{"compound": "PbCoOSe", "space_group": "Cmcm", "method": "WC", "DOS near EF (about ±0.2 eV) [states/eV per atom]": 0.528, "spin polarization near the Fermi level [%]": -69.80, "highest spin moment of any atom [μ_B]": 2.102}
{"compound": "MnFeAl2Sn2", "space_group": "P-4m2", "method": "LDA", "DOS near EF (about ±0.2 eV) [states/eV per atom]": 0.811, "spin polarization near the Fermi level [%]": -59.96, "highest spin moment of any atom [μ_B]": 1.769}
{"compound": "Ag2CuSn", "space_group": "I-4m2", "method": "rVV10", "DOS near EF (about ±0.2 eV) [states/eV per atom]": 0.269}
{"compound": "PbSnAsBi", "space_group": "R3m", "method": "revPBE", "DOS near EF (about ±0.2 eV) [states/eV per atom]": 0.464, "Fermi-surface average of vF [10⁵ m/s]": 6.841}
{"compound": "PtNiGeSi", "space_group": "Pmn21", "system": "+3% [010] uniaxial strain", "method": "PBEsol", "DOS near EF (about ±0.2 eV) [states/eV per atom]": 0.300, "strain-induced change in total energy [meV/atom]": 3.872, "uniaxial stress (tension positive) [GPa]": 3.274}
{"compound": "ordered Nb0.5Ta0.5Ga3", "space_group": "C2/m", "method": "WC", "DOS near EF (about ±0.2 eV) [states/eV per atom]": 0.172}
{"compound": "NbRuNiSi2", "space_group": "I-4m2", "system": "lattice parameters set to ZrRuNiSi2 values", "method": "PBE", "DOS near EF (about ±0.2 eV) [states/eV per atom]": 0.595, "polarization-averaged intraband plasma energy [eV]": 3.780, "intraband plasma frequency ωp (E ∥ ab) [eV]": 3.271, "ωp ∥ c [eV]": 4.635, "directionally averaged resistivity–mean free path product [10⁻¹⁶ Ω m²]": 13.09, "ab-plane ρ × λ [10⁻¹⁶ Ω m²]": 17.64}
{"compound": "VNbCN", "space_group": "R3m", "method": "PBE", "DOS near EF (about ±0.2 eV) [states/eV per atom]": 0.443, "Fermi-surface average of vF [10⁵ m/s]": 4.452}
{"compound": "InPbSe2", "space_group": "P4/mmm", "method": "AM05", "DOS near EF (about ±0.2 eV) [states/eV per atom]": 0.321, "Fermi-surface average of vF [10⁵ m/s]": 5.972}
{"compound": "WHfSTe3", "system": "freestanding sheet", "method": "LDA", "DOS near EF (about ±0.2 eV) [states/eV per atom]": 0.489}
{"compound": "AgCuSn2", "space_group": "Pnnm", "method": "WC", "DOS near EF (about ±0.2 eV) [states/eV per atom]": 0.336}
{"compound": "ordered Hf0.25Zr0.25Ti0.5Si", "space_group": "Pmmm", "system": "under 6 GPa pressure", "method": "vdW-DF-C09", "DOS near EF (about ±0.2 eV) [states/eV per atom]": 0.490}
{"compound": "WHfS2Se2", "space_group": "P3m1", "method": "PBE+D3(BJ)", "DOS near EF (about ±0.2 eV) [states/eV per atom]": 0.167}
{"compound": "TaW3Mo3", "space_group": "Cm", "system": "+1% biaxial strain in the (001) plane", "method": "PBE", "DOS near EF (about ±0.2 eV) [states/eV per atom]": 0.445, "strain-induced change in total energy [meV/atom]": 4.329, "⟨σ∥⟩ (tension positive) [GPa]": 4.478}
{"compound": "inverse perovskite Sc3InN", "system": "-0.5% biaxial strain parallel to (001)", "method": "PBE", "DOS near EF (about ±0.2 eV) [states/eV per atom]": 0.490, "strain-induced change in total energy [meV/atom]": 0.673, "⟨σ∥⟩ (tension positive) [GPa]": -1.214}
{"compound": "SnMoSe4", "system": "freestanding sheet, uniaxially strained in-plane by +2.4%, normal to a shortest lattice vector, remaining dimensions unchanged", "method": "RPBE", "DOS near EF (about ±0.2 eV) [states/eV per atom]": 0.343}